With r2SCAN+U, we obtain for FeRu3O6 (space group Cmmm) an E$_f$ of -1.14 eV per atom.
With DFT (r2SCAN), we obtain for Mg2AgGe (space group P4/mmm) an E$_f$ of -0.12 eV per atom.
Calculations on HfPt8 (space group I4/mmm) with DFT (r2SCAN) yield an E$_f$ of -0.56 eV per atom.
Calculations on tetragonal MnRhGa$_2$ (space group P4/mmm, no. 123) with DFT (r2SCAN) yield an E$_f$ of -0.43 eV per atom.
With r2SCAN+rVV10, we obtain for Li2Ba2SbP (space group P-6m2) an E$_f$ of -1.10 eV per atom.
Calculations on trigonal CePuRh$_2$P$_2$ (space group P-3m1, no. 164) with DFT (r2SCAN) yield an E$_f$ of -1.32 eV per atom.
With DFT (r2SCAN), we obtain for rhombohedral NaInTa(PO$_4$)$_3$ (space group R3c, no. 161) an E$_f$ of -2.51 eV per atom.
Calculations on Zr2Nb4Au3C3 (space group C2/c) with DFT (r2SCAN) yield an E$_f$ of -0.61 eV per atom.
Calculations on monoclinic Cs$_2$Li$_2$CdF$_6$ (space group C2/m, no. 12) with DFT (r2SCAN) yield an E$_f$ of -2.86 eV per atom.
Calculations on tetragonal Ca$_2$CuAl$_4$Ge$_2$ (space group I4/mmm, no. 139) with DFT (r2SCAN) yield an E$_f$ of -0.43 eV per atom.
Calculations on rhombohedral SrCa$_3$Br$_8$ (space group R-3m, no. 166) with r2SCAN+rVV10 yield an E$_f$ of -2.31 eV per atom.
Calculations on monoclinic Sr$_{10}$Pd (space group C2/m, no. 12) with DFT (r2SCAN) yield an E$_f$ of -0.15 eV per atom.
With DFT (r2SCAN), we obtain for triclinic AgPbF$_6$ (space group P-1, no. 2) an E$_f$ of -1.78 eV per atom.
Calculations on Nb2Te2S (space group P21/m) with DFT (r2SCAN) yield an E$_f$ of -0.78 eV per atom.
Calculations on Hf2FeAg (space group P4/mmm) with DFT (r2SCAN) yield an E$_f$ of -0.06 eV per atom.
With r2SCAN+rVV10, we obtain for monoclinic InIrBr$_6$ (space group C2, no. 5) an E$_f$ of -0.71 eV per atom.
Calculations on H2SI2 (space group P21/c) with r2SCAN+rVV10 yield an E$_f$ of -0.10 eV per atom.
Calculations on orthorhombic Y$_2$Te$_5$ (space group Cmcm, no. 63) with r2SCAN+rVV10 yield an E$_f$ of -1.21 eV per atom.
Calculations on monoclinic Cd$_3$(TeO$_3$)$_2$Cl$_2$ (space group C2/m, no. 12) with r2SCAN+rVV10 yield an E$_f$ of -1.27 eV per atom.
With r2SCAN+rVV10, we obtain for monoclinic Th$_2$CBr$_3$ (space group C2/m, no. 12) an E$_f$ of -1.53 eV per atom.
Calculations on triclinic CuNi$_2$(PO$_4$)$_2$ (space group P-1, no. 2) with r2SCAN+U yield an E$_f$ of -1.91 eV per atom.
Calculations on monoclinic C$_{12}$H$_{10}$Cl$_2$N$_4$Zn (space group C2/c, no. 15) with r2SCAN+rVV10 yield an E$_f$ of -0.15 eV per atom.
With DFT (r2SCAN), we obtain for orthorhombic Au$_4$GaSn$_5$ (space group Immm, no. 71) an E$_f$ of -0.06 eV per atom.
Calculations on tetragonal SrCuSb (space group I4$_1$md, no. 109) with r2SCAN+rVV10 yield an E$_f$ of -0.77 eV per atom.